Calculated properties

PBEsol predicts that hexagonal InKSi (P-6m2) has a compression modulus of 29 GPa.
PET-OMat-S (machine-learned potential) gives tetragonal GaMoNbTi (P4mm) a compression modulus of 154 GPa.
EAM (force field) gives tetragonal ordered Zr0.5Ti0.5Au4 (P4/m) a compression modulus of 137 GPa.
PET-OMAD-S (machine-learned potential) predicts that rhombohedral AlGa4N4As (R3m) has a compression modulus of 140 GPa.
PBEsol gives rhombohedral PtKRbH2 (R3m) a compression modulus of 15 GPa.
PBEsol predicts that trigonal ordered Zn0.5Hg0.5Se (P3m1) has a compression modulus of 56 GPa.
PET-OMAD-S (machine-learned potential) gives rhombohedral HgCd4STe4 (R3m) a compression modulus of 43 GPa.
PBEsol predicts that orthorhombic ordered CaGa0.5Al0.5 (Cmcm) has a compression modulus of 44 GPa.
PBEsol predicts that orthorhombic PdSi2 (Pnnm) has a compression modulus of 146 GPa.
SevenNet-l3i5 (machine-learned potential) predicts that Zn2Ga3AlO8 (R-3m) has a compression modulus of 173 GPa.
MACE-MPA-0 (machine-learned potential) gives monoclinic Al2Ag2SSe3 (C2) a compression modulus of 52 GPa.
PET-MAD-S 1.6 (machine-learned potential) gives orthorhombic Ba2F5 (Ibam) a compression modulus of 56 GPa.
PBEsol gives Pd2CuIn (P4/mmm) a compression modulus of 162 GPa.
PET-OMAD-S (machine-learned potential) predicts that Ca6Mg2N (Fm-3m) has a compression modulus of 25 GPa.
PBEsol gives triclinic In2YCsI2Br4 (P1) a compression modulus of 9 GPa.
r²SCAN predicts that orthorhombic GaCuPt2 (Cmmm) has a compression modulus of 211 GPa.